Compound; Case; Functional; Sb-H distance (center to ligand) [Å]; Sb-O distance [Å]; H-Sb-H angle [degrees]; Smallest H-Sb-O angle [degrees]; Largest H-Sb-O angle [degrees]
gaseous SbH2(OtBu); name: (tert-butoxo)dihydridoantimony; ωB97X-D3(BJ); 1.714; 1.951; 90; 98; 99